crystal; system; functional; remark; result
Si(111) with one H on each top Si atom; "etch step (*Si)2SiCl2 + HCl(g) → (*Si)SiCl3 + *SiH (HCl breaking the Si-Si back bond; once the site has reacted with 1 HCl), 1.15 nm² cell"; HSE06-D3(BJ)//r2SCAN+rVV10; r2SCAN+rVV10 missed its lab check on barriers; "activation barrier relative to the adsorbed state 1.88 eV; transition-state energy relative to the separated reactants 1.63 eV; reverse activation barrier, Ea,rev 1.99 eV"
hydrogen-covered Si(001)-(2×1) surface, apart from the reaction site, with one germanium atom directly underneath that site; reaction SiH2Cl2(g) → SiH2Cl* + Cl* (dissociative adsorption) at the two atoms of one dimer (bare Si and bare Si), 2.36 nm² cell; ωB97M-V//r2SCAN+rVV10; r2SCAN+rVV10 missed its lab check on barriers; "activation barrier relative to the adsorbed state 0.13 eV; transition-state energy relative to the separated reactants -0.41 eV; barrier for the reverse reaction 2.11 eV; overall reaction barrier, maximum energy rise from any state to a subsequent state 0.13 eV"
β-Si3N4(0001) (NH2: 6.0 nm⁻², NH: 6.0 nm⁻²); "etch step (*N)2(*NH)SnF + H2O(g) → (*N)2SnF(OH)···*NH2 (H2O adding across the Sn-N back bond (to *NH); Sn in place of the reacting Si atom), 1.50 nm² cell"; rev-vdW-DF2//r2SCAN+rVV10; r2SCAN+rVV10 missed its lab check on barriers; "activation barrier relative to the adsorbed reactants 0.57 eV; transition-state energy relative to the separated reactants 0.14 eV; reverse activation barrier 0.92 eV; effective barrier (largest energy rise from an earlier to a later state along the pathway) 0.57 eV"
amorphous SiO2 with 4.1 Si-CH3 groups/nm²; reaction MoCl5 → MoCl4* + Cl* (opening one of the surface's Si-O bonds), 1.45 nm² cell; optB88-vdW//r2SCAN+rVV10; "r2SCAN+rVV10 missed its lab check on barriers; may include the release of crowding strain; one patch of a glass that a learned potential made; the slab may have a lower form"; "activation energy from the adsorbed state 1.83 eV; transition-state energy relative to the separated reactants 1.12 eV"